Computed values

With Stillinger-Weber (force field), we obtain for Hg₃SeTe₂ in P3m1, #156 (uniaxially strained by -3.6% along [0001], zero transverse strain) a strain energy per atom of 9.254 meV/atom and a uniaxial stress σ (positive in tension) of -2.625 GPa.